Calculated properties

clean W(110), N atom (bonded to 2 C and Si, and to W of the surface) of intact adsorbed trimethyl(pyrrolidino)silane, coverage 0.88 × 10¹⁴ cm⁻²; r2SCAN on r2SCAN+rVV10 geometries; Bader charge of N (ground state) -1.42 e; Bader charge of N (with the core hole, counting its charge) -1.28 e; adsorbate's gain of Bader electrons with the core hole (which overstates the charge transfer) 0.42
amorphous In-Ga-Zn-O (In:Ga:Zn = 1:3:2), O atom (neighbours Ga at 1.84 Å (which has 3 O), Zn at 1.94 Å (4 O), Ga at 2.17 Å (5 O), In at 2.28 Å (5 O); 2.93 Å from the defect) at interstitial H (charge -1; as H on metal; nearest metals Ga at 1.6 Å, Zn at 1.8 Å, Ga at 3.1 Å, In at 3.2 Å and Ga at 3.3 Å); HSE06 on r2SCAN geometries (remark: such values missed their lab check; a learned potential made the glass; usually not the lowest form at this charge); quadrupole coupling C_Q of ¹⁷O -2.07 MHz; field-gradient asymmetry η 0.89
a-SiO_x with x = 1.75 (simulation cell: Si40O70), reaction Si-O + HCl → Si-Cl + H-O of one molecule with one Si-O bond, single typical site: bond length 1.63 Å, Si under attack with 4 O neighbors, departing O with 2 Si neighbors and a bond angle of 137°; transition-state theory on r2SCAN+rVV10 (remark: not checked against measurements; the glass is a bond-switching model; rough, as the saddle's unstable mode wasn't resolved; no tunnelling or back reaction); log10 of the prefactor in s⁻¹ (including the zero-point term, 25 °C) 11.3; log10 of the rate constant in s⁻¹ (once the molecule is beside the bond, 400 °C) -1.4; log10 of the rate per bond in s⁻¹ (in equilibrium with the gas at 1 bar, 400 °C) -6.5; log10 of the prefactor in s⁻¹ (including the zero-point term, 400 °C) 11.4; log10 of the rate constant in s⁻¹ (once the molecule is beside the bond, 900 °C) 4.1; log10 of the rate per bond in s⁻¹ (in equilibrium with the gas at 1 bar, 900 °C) -1.6
I-doped InGaZnO4 (R3m, 1.56% of O sites, 7.7×10²⁰ cm⁻³), Ga and Zn in separate layers, periodic neutral dopants, site beside 1 Ga and 3 Zn, undoped r2SCAN lattice, no SOC; LAK on r2SCAN geometries (remark: not checked against measurements); band velocity relative to the undoped band's (corrected for the array's band folding, at the Fermi surface) 1.03; spectral weight kept by the unfolded band (at the Fermi surface) 95 %; share of the band on I (at the Fermi surface) 1.3 %; share of the band on the replaced atom before doping (at the Fermi surface) 0.7 %
gaseous V(iPr)Cl3, name: trichloro(isopropyl)vanadium; binary-encounter-Bethe (BEB) theory on G0W0 levels//ωB97X-D3(BJ) (remark: not checked against measurements); peak total electron-impact ionization cross section 22.5 Å²; electron energy at the peak of the ionization cross section 72 eV
amorphous InGaO_x (In/Ga = 3/1), In atom (bonded to 6 O; 3.83 Å from the defect) at an O vacancy (charge 0; the missing O was bonded to 3 In and 1 Ga; nearest metals In at 1.8 Å, In at 2.0 Å, Ga at 2.1 Å, In at 2.7 Å and Ga at 3.7 Å); r²SCAN (remark: not checked against measurements; a learned potential made the glass; it may ionize in a larger cell; with the core hole its sign may differ); initial-state In 1s binding-energy shift (relative to its element's mean in the defect-free film) -0.31 eV; initial-state In 1s binding-energy shift (relative to the same atom without the defect) -0.10 eV
surface step MoO2Br2* + SiH3* → MoO2Br* + SiH3Br* on the silicon-terminated (110) face of Mo5Si3; rev-vdW-DF2 (remark: this method missed its lab check; a much lower path may exist; further bonds break past the saddle); activation barrier from the separately adsorbed reactants 2.17 eV
aqueous cleavage of the Si-O bond of SiF3-OAl(OH)3⁻ (a cluster model of a silicate of Al) by water (helped by H3PO4), 3 added explicit waters, c(etchant) = 1 mol/L, along the associative path; LC-ωPBE-D3(BJ)/SMD//B3LYP-D4 (remark: this method missed its lab check; the vibrations don't confirm a saddle; includes the metal's uptake of water; the metal may hold too few waters; forms with a further bridge, which can be much lower, were left out); Gibbs energy of the fifth transition state relative to the separated reactants (Si-O breaks, 25 °C) 32.6 kJ/mol